First-principles data

Compound	Symmetry	System	Method	Result
hexagonal SrPt3Ga2	P6/mmm, No. 191	-	DFT (r2SCAN)	lattice constant a 5.666 Å; c 3.963 Å
Sr2ZnO2I2	-	oxygen-site sulfur (S(O)) in a sheet, 1 in 8	DFT (r2SCAN)	lattice constant a 4.214 Å; height difference Δz between the highest and lowest atoms 6.767 Å; average of the 2 shortest interatomic distances from the doping site 2.270 Å; change in the in-plane area per atom 4.301 %